## Hf2Nb3 [Fmmm]
DFT (LDA) results
density of states within about 0.2 eV of the Fermi level: 1.602 states/eV per atom